Calculated properties

* freestanding (101)-oriented tetragonal HfO$_2$ (P42/nmc) thin film with a thickness of 5 cation layers, clean (2×1) slab, indexed to a 3.6 Å × 3.6 Å × 5.2 Å cell: r2SCAN+rVV10 (remark: not checked against measurements; the k-mesh can miss a band edge) electron affinity (from the bulk band edge, mean of both faces) 2.50 eV
* M-phase (P21/c) Hf$_{0.5}$Zr$_{0.5}$O$_2$ ($\bar{1}$11) film with 5 layers of metal ions and vacuum on both sides, Hf and Zr planes interleaved one by one, -1.5% applied biaxial strain, both faces bare: r2SCAN+rVV10 (remark: not checked against measurements; the k-mesh can miss a band edge) electron affinity (from the bulk band edge, face with the higher vacuum level) 3.05 eV, electron affinity (from the bulk band edge, face with the lower vacuum level) 3.02 eV